First-principles data

tetragonal Na₂InAlTe₄ [I4̄] was studied in HSE06+D3, where its theoretical energy gap equals 2.6 eV. Within DFT-r2SCAN, tetragonal CuAlTe₂ [I4̄2d] is found to have a shear modulus of elasticity of 27 GPa and an E of 70 GPa. Within DFT-r2SCAN, the (11-20) surface of CaCdPb [P-62m] is found to have a surface energy γ of 0.7 J m⁻². rhombohedral LiHf₂Al₃ [R3̄m] was studied in DFT-r2SCAN, where its formation energy from the elements equals -0.4 eV atom⁻¹. Within DFT-r2SCAN, cubic Ga₄As₃P [P4̄3m] is found to have a shear modulus of elasticity of 50 GPa and an E of 123 GPa. Ga3SiCN3 [P3m1] was studied in the study of doping limits (r2SCAN+rVV10, against HSE06's band edges), where its p-type doping limit relative to the valence band maximum equals 1.98 eV and its n-type Fermi-level pinning position below the conduction band edge equals 1.08 eV. NaGaO2 [R-3m] was studied in DFT-HSE06, where its theoretical Eg (direct) equals 5.32 eV. Within DD-r2SCANH with spin-orbit coupling, rhombohedral ZnAlAsS [R3m] is found to have an energy by which the lowest direct gap exceeds the band gap with the DD-r2SCANH functional of 0.00 eV. Within DFT-PBEsol, the (110) surface of Pd6B [C2/c] is found to have a surface energy γ of 1.9 J m⁻². rhombohedral CdZnTeSe [R3m] was studied in r2SCAN+rVV10, where its shear modulus of elasticity equals 18 GPa and its E equals 49 GPa. Within DFT-r2SCAN, Ce2MgNi2 [P4/mbm] is found to have an atomic volume of 20 Å^3/atom. Measurements on Na2WO4 (Fd-3m) find a formation enthalpy of -1546.8 kJ/mol (cubic, 298 K). Na2WO4 [Fd-3m] was studied in DFT-r2SCAN, where its formation energy from the elements equals -2.3 eV atom⁻¹.